DFT results

1. gaseous LiH: PBE0-D3(BJ) Li-H distance (centre to ligand) 1.600 Å, intrinsic atomic orbital charge on the central Li 0.62 e, Bader charge on the central Li 0.89 e